{"compound": "orthorhombic CSe2", "space_group": "Cmce", "system": "under 3 GPa pressure", "method": "MACE-MPA-0 (machine-learned potential)", "remark": "doubtful: it includes the strain energy of another functional's geometry", "enthalpy relative to the P42/mnm phase [meV/atom]": 0.43}